Calculated properties

crystal & symmetry & method & atomic volume [A^3/atom] \\
\hline
RhIrZn4Ge2 & P-6m2 & r²SCAN & 15.3 \\
Bi5InLa2 & No. 65 & r2SCAN+rVV10 & 30.2 \\
Ag3(CO3)2 & P-1 & r2SCAN+rVV10 & 12.6 \\
ErS6Sb2Tl3 & No. 12 & r2SCAN+rVV10 & 25.4 \\
Mg14CoGa & Amm2 & r²SCAN & 21.0 \\
AlPd2Zn & No. 123 & r²SCAN & 14.1 \\
Na2Am(CO3)(PO4) & P21/m & r²SCAN & 14.1 \\
Ca3Mg2Sr2 & No. 65 & r²SCAN & 40.4 \\
Ca8Mg2Rh & No. 12 & r²SCAN & 33.9 \\
Br6Cl2CoGa2 & No. 12 & r2SCAN+U+rVV10 & 29.1 \\
H6LiNaSr2 & No. 225 & r²SCAN & 12.2 \\
Ca2Ga2Sr & No. 12 & r²SCAN & 32.1 \\